First-principles data

H<sub>3</sub>PO<sub>4</sub>-mediated Si–N bond cleavage in the Si(NH<sub>2</sub>)<sub>3</sub>-NH<sub>2</sub> cluster model of SiN_x in water, no explicit water beyond the model, etchant concentration 1 mol·L⁻¹, associative mechanism by ωB97M-V/SMD//B3LYP-D4 (remark: this method missed its lab check; ωB97M-V's Si-N barriers are far below those from measured etch rates) => in vacuo electronic energy contribution to the free energy of activation at 25 °C -5.0 kJ/mol, implicit solvation contribution to the free energy barrier at 25 °C 63.8 kJ/mol, zero-point component ΔE<sub>ZPE</sub> of the Gibbs activation energy at 25 °C -17.8 kJ/mol, thermal enthalpy contribution to the Gibbs free energy of activation at 25 °C 6.0 kJ/mol, −TΔS‡ at 25 °C -13.8 kJ/mol
Si-Si bond-breaking attack of HF<sub>2</sub>⁻(aq) on the Si(SiH<sub>3</sub>)(OH)<sub>2</sub>-SiH<sub>3</sub> cluster model of silicon, explicit solvation by 6 further H2O, 1 mol dm⁻³ etchant, by an associative mechanism by ωB97M-V/SMD//B3LYP-D4 (remark: this method missed its lab check) => in vacuo electronic energy contribution to the free energy of activation at 25 °C -21.4 kJ/mol, implicit solvation contribution to the free energy barrier at 25 °C 19.1 kJ/mol, zero-point component ΔE<sub>ZPE</sub> of the Gibbs activation energy at 25 °C 4.0 kJ/mol, thermal enthalpy contribution to the Gibbs free energy of activation at 25 °C -1.2 kJ/mol, −TΔS‡ at 25 °C 56.6 kJ/mol
OH⁻-mediated Si–O bond scission in the SiO<sub>2</sub> model cluster Si(OSiH<sub>3</sub>)(OH)<sub>2</sub>-OSiH<sub>3</sub> in water, explicit solvation by 6 further H2O, 1 mol dm⁻³ etchant, by an associative mechanism by ωB97M-V/SMD//B3LYP-D4 (remark: this method missed its lab check) => in vacuo electronic energy contribution to the free energy of activation at 25 °C 52.3 kJ/mol, implicit solvation contribution to the free energy barrier at 25 °C 4.6 kJ/mol, zero-point component ΔE<sub>ZPE</sub> of the Gibbs activation energy at 25 °C 0.9 kJ/mol, thermal enthalpy contribution to the Gibbs free energy of activation at 25 °C -5.1 kJ/mol, −TΔS‡ at 25 °C 13.2 kJ/mol
aqueous oxidation of the Si-H bond of Si-H on the dimer of a nine-atom cage cut from Si(100) and capped with H (a cluster model of silicon) by H2O2 with HCl, 3 extra waters included explicitly, relative to the preassociated etchant at 1 M, single-step oxidation path by ωB97M-V/SMD//B3LYP-D4 (remark: this method missed its lab check; probably too high, as this functional overestimates saddles with a long O-O bond) => in vacuo electronic energy contribution to the free energy of activation at 25 °C 53.8 kJ/mol, implicit solvation contribution to the free energy barrier at 25 °C 37.6 kJ/mol, zero-point component ΔE<sub>ZPE</sub> of the Gibbs activation energy at 25 °C -8.5 kJ/mol, thermal enthalpy contribution to the Gibbs free energy of activation at 25 °C 4.1 kJ/mol, −TΔS‡ at 25 °C 47.5 kJ/mol
the aqueous cleavage of the W-O bond of WO2(OH)-OWO2OH (a cluster model of WO3) by H3PO4, 1 further explicit water, etchant at 1 mol/L, a path on which the metal first binds the new group by ωB97M-V/SMD//B3LYP-D4 (remark: this method missed its lab check; the metal has fewer neighbors than in many solids, so may react far more easily than its film; the metal may hold too few waters; ωB97M-V's barriers on metals are below measured ones; forms with a further bridge, which can be much lower, were left out) => in vacuo electronic energy contribution to the free energy of activation at 25 °C -2.1 kJ/mol, implicit solvation contribution to the free energy barrier at 25 °C 46.0 kJ/mol, zero-point component ΔE<sub>ZPE</sub> of the Gibbs activation energy at 25 °C -7.3 kJ/mol, thermal enthalpy contribution to the Gibbs free energy of activation at 25 °C 0.7 kJ/mol, −TΔS‡ at 25 °C -2.8 kJ/mol
HF-mediated Si–N bond cleavage in the Si(OH)<sub>3</sub>-NHSi(NH<sub>2</sub>)<sub>3</sub> cluster model of SiN_x in water, explicit solvation by 3 further H2O, 1 mol dm⁻³ etchant, by an associative mechanism by ωB97M-V/SMD//B3LYP-D4 (remark: this method missed its lab check; ωB97M-V's Si-N barriers are far below those from measured etch rates) => in vacuo electronic energy contribution to the free energy of activation at 25 °C -12.0 kJ/mol, implicit solvation contribution to the free energy barrier at 25 °C 62.9 kJ/mol, zero-point component ΔE<sub>ZPE</sub> of the Gibbs activation energy at 25 °C -3.7 kJ/mol, thermal enthalpy contribution to the Gibbs free energy of activation at 25 °C 0.5 kJ/mol, −TΔS‡ at 25 °C -2.7 kJ/mol
rupture of the Si–N linkage upon OH⁻ attack on Si(OH)<sub>3</sub>–NHSiF<sub>3</sub> (a molecular model of silicon nitride) in aqueous media, explicit solvation by 3 further H2O, 1 mol dm⁻³ etchant, by an associative mechanism by ωB97M-V/SMD//B3LYP-D4 (remark: this method missed its lab check; ωB97M-V's Si-N barriers are far below those from measured etch rates) => in vacuo electronic energy contribution to the free energy of activation at 25 °C 48.4 kJ/mol, implicit solvation contribution to the free energy barrier at 25 °C 7.0 kJ/mol, zero-point component ΔE<sub>ZPE</sub> of the Gibbs activation energy at 25 °C -1.6 kJ/mol, thermal enthalpy contribution to the Gibbs free energy of activation at 25 °C -2.9 kJ/mol, −TΔS‡ at 25 °C 7.8 kJ/mol
aqueous Ge-O scission with HF as the etching species (Ge(SiH<sub>3</sub>)<sub>3</sub>-OH cluster for SiGe), with 3 extra water molecules treated explicitly, 1 mol L⁻¹ etchant, direct pathway involving no adduct by ωB97M-V/SMD//B3LYP-D4 (remark: this method missed its lab check) => in vacuo electronic energy contribution to the free energy of activation at 25 °C 59.2 kJ/mol, implicit solvation contribution to the free energy barrier at 25 °C -39.9 kJ/mol, zero-point component ΔE<sub>ZPE</sub> of the Gibbs activation energy at 25 °C -0.9 kJ/mol, thermal enthalpy contribution to the Gibbs free energy of activation at 25 °C -2.1 kJ/mol, −TΔS‡ at 25 °C 54.1 kJ/mol
aqueous cleavage of the Si-N bond of SiH3-NHSiH3 (a cluster model of hydrogen-rich nitride or polysilazane) by F⁻, explicit solvation by 3 further H2O, 1 mol dm⁻³ etchant, by an associative mechanism by ωB97M-V/SMD//B3LYP-D4 (remark: this method missed its lab check; rough, as its top isn't a saddle; ωB97M-V's Si-N barriers are far below those from measured etch rates) => in vacuo electronic energy contribution to the free energy of activation at 25 °C -6.8 kJ/mol, zero-point component ΔE<sub>ZPE</sub> of the Gibbs activation energy at 25 °C 0.4 kJ/mol, thermal enthalpy contribution to the Gibbs free energy of activation at 25 °C -0.2 kJ/mol
the aqueous cleavage of the Si-O bond of Si(CH3)(OH)2-OSiH3 (a cluster model of a low-k organosilicate) by H3PO4, 6 further explicit waters, etchant at 1 mol/L, associative path by ωB97M-V/SMD//B3LYP-D4 (remark: this method missed its lab check) => in vacuo electronic energy contribution to the free energy of activation at 25 °C -18.0 kJ/mol, implicit solvation contribution to the free energy barrier at 25 °C 22.7 kJ/mol, zero-point component ΔE<sub>ZPE</sub> of the Gibbs activation energy at 25 °C 6.2 kJ/mol, thermal enthalpy contribution to the Gibbs free energy of activation at 25 °C -2.6 kJ/mol, −TΔS‡ at 25 °C 61.3 kJ/mol
the aqueous cleavage of the Si-O bond of Si(OH)3-OPO(OH)2 (a cluster model of phosphosilicate glass) by F⁻ with NH4⁺, 3 further explicit waters, etchant at 1 mol/L, its parts already together, associative path by ωB97M-V/SMD//B3LYP-D4 (remark: this method missed its lab check) => in vacuo electronic energy contribution to the free energy of activation at 25 °C -16.6 kJ/mol, implicit solvation contribution to the free energy barrier at 25 °C 39.6 kJ/mol, zero-point component ΔE<sub>ZPE</sub> of the Gibbs activation energy at 25 °C 5.6 kJ/mol, thermal enthalpy contribution to the Gibbs free energy of activation at 25 °C -2.5 kJ/mol, −TΔS‡ at 25 °C 5.9 kJ/mol
aqueous cleavage of the Si-Sb bond of SiH2(OH)-SbH2 (a cluster model of antimony-doped silicon) by HF with H3O⁺, microsolvated by 3 additional H2O, c(preassociated etchant) = 1 mol/L, associative path by ωB97M-V/SMD//B3LYP-D4 (remark: this method missed its lab check) => in vacuo electronic energy contribution to the free energy of activation at 25 °C 91.3 kJ/mol, implicit solvation contribution to the free energy barrier at 25 °C -84.5 kJ/mol, zero-point component ΔE<sub>ZPE</sub> of the Gibbs activation energy at 25 °C 15.5 kJ/mol, thermal enthalpy contribution to the Gibbs free energy of activation at 25 °C 1.6 kJ/mol, −TΔS‡ at 25 °C 47.3 kJ/mol
the aqueous cleavage of the Si-Si bond of Si(SiH3)(OH)2-SiH3 (a cluster model of silicon) by F⁻, 2 further explicit waters, etchant at 1 mol/L, associative path by ωB97M-V/SMD//B3LYP-D4 (remark: this method missed its lab check) => in vacuo electronic energy contribution to the free energy of activation at 25 °C -128.8 kJ/mol, implicit solvation contribution to the free energy barrier at 25 °C 95.0 kJ/mol, zero-point component ΔE<sub>ZPE</sub> of the Gibbs activation energy at 25 °C 10.4 kJ/mol, thermal enthalpy contribution to the Gibbs free energy of activation at 25 °C -1.6 kJ/mol, −TΔS‡ at 25 °C 53.5 kJ/mol
cleavage of the Si-H bond of SiH(GeH<sub>3</sub>)<sub>2</sub>-H (a cluster model of SiGe) by HF with H<sub>3</sub>O⁺ in aqueous solution, direct reaction with 1 M pre-associated etchant without forming an adduct, 3 extra explicit solvent waters by ωB97M-V/SMD//B3LYP-D4 (remark: this method missed its lab check) => in vacuo electronic energy contribution to the free energy of activation at 25 °C 59.9 kJ/mol, implicit solvation contribution to the free energy barrier at 25 °C -11.9 kJ/mol, zero-point component ΔE<sub>ZPE</sub> of the Gibbs activation energy at 25 °C 0.7 kJ/mol, thermal enthalpy contribution to the Gibbs free energy of activation at 25 °C 1.4 kJ/mol, −TΔS‡ at 25 °C 50.4 kJ/mol
Si-H bond cleavage in SiH(GeH<sub>3</sub>)<sub>2</sub>-H (SiGe cluster model) by aqueous NH<sub>2</sub>O⁻, explicit solvation by 3 further H2O, 1 mol dm⁻³ etchant, by an associative mechanism by ωB97M-V/SMD//B3LYP-D4 (remark: this method missed its lab check) => in vacuo electronic energy contribution to the free energy of activation at 25 °C -10.3 kJ/mol, implicit solvation contribution to the free energy barrier at 25 °C 34.5 kJ/mol, zero-point component ΔE<sub>ZPE</sub> of the Gibbs activation energy at 25 °C -2.5 kJ/mol, thermal enthalpy contribution to the Gibbs free energy of activation at 25 °C 0.5 kJ/mol, −TΔS‡ at 25 °C 52.7 kJ/mol
aqueous acid attack by H<sub>3</sub>O⁺ on cluster-modeled GeO<sub>2</sub> (Ge(OGeH<sub>3</sub>)<sub>2</sub>(OH)-OGeH<sub>3</sub>) with hydrolytic Ge-O bond rupture, explicit solvation by 3 further H2O, 1 mol dm⁻³ etchant, by an associative mechanism by ωB97M-V/SMD//B3LYP-D4 (remark: this method missed its lab check; probably too high, as the hydronium must stay beside the bond) => in vacuo electronic energy contribution to the free energy of activation at 25 °C -114.3 kJ/mol, implicit solvation contribution to the free energy barrier at 25 °C 82.1 kJ/mol, zero-point component ΔE<sub>ZPE</sub> of the Gibbs activation energy at 25 °C 13.5 kJ/mol, thermal enthalpy contribution to the Gibbs free energy of activation at 25 °C -7.0 kJ/mol, −TΔS‡ at 25 °C 70.7 kJ/mol
Si-N bond cleavage in Si(NHSiH<sub>3</sub>)<sub>2</sub>F-NHSiH<sub>3</sub> (silicon nitride cluster model) by CH3COOH in water, explicit solvation by 3 further H2O, 1 mol dm⁻³ etchant, by an associative mechanism by ωB97M-V/SMD//B3LYP-D4 (remark: this method missed its lab check; ωB97M-V's Si-N barriers are far below those from measured etch rates) => in vacuo electronic energy contribution to the free energy of activation at 25 °C -17.6 kJ/mol, implicit solvation contribution to the free energy barrier at 25 °C 9.3 kJ/mol, zero-point component ΔE<sub>ZPE</sub> of the Gibbs activation energy at 25 °C 6.6 kJ/mol, thermal enthalpy contribution to the Gibbs free energy of activation at 25 °C -0.1 kJ/mol, −TΔS‡ at 25 °C 56.1 kJ/mol
aqueous Si-O bond rupture in the SiF<sub>3</sub>-OSi(NH<sub>2</sub>)<sub>3</sub> cluster model of Si oxynitride with H<sub>3</sub>PO<sub>4</sub> as the etching species, explicit solvation by 3 further H2O, 1 mol dm⁻³ etchant, by an associative mechanism by ωB97M-V/SMD//B3LYP-D4 (remark: this method missed its lab check) => in vacuo electronic energy contribution to the free energy of activation at 25 °C 67.7 kJ/mol, implicit solvation contribution to the free energy barrier at 25 °C -46.7 kJ/mol, zero-point component ΔE<sub>ZPE</sub> of the Gibbs activation energy at 25 °C 3.0 kJ/mol, thermal enthalpy contribution to the Gibbs free energy of activation at 25 °C -2.7 kJ/mol, −TΔS‡ at 25 °C 4.4 kJ/mol